Computed values

At the rev-vdW-DF2 level, solid Fe(C11H5F6N3)(hfac)2 (C11H5F6N3 has SMILES FC(F)(F)c1cc(C(F)(F)F)nc(-c2ccccn2)n1) (molecular crystal, sp. gr. P21/c, Z(primitive) = 4) (remark: this method missed its lab check on differences between like compounds; this functional's sublimation energies depend on the pseudopotentials) shows a static-lattice sublimation energy of 160.8 kJ mol⁻¹, a Δ_subH at 298 K (approximated by static Δ_subE − 2RT) of 155.8 kJ mol⁻¹, a ΔE (crystal → unrelaxed gas-phase molecules) of 177.2 kJ mol⁻¹ and an energy change upon gas-phase geometry optimization of a molecule extracted from the crystal of -16.4 kJ mol⁻¹.
At the r2SCAN+rVV10 level, Pca2₁ Hf0.5Zr0.5O2 with 6.25% Sc on cation sites and 3.12% Cl on anion sites (stress-free, one SQS (Hf15Zr15Sc2O62Cl2), homogeneous switching, polar layers become spacers and spacers become polar) shows an average anion displacement relative to the cations of 0.539 Å and an average dynamical charge per anion along the switching path of -1.90 e.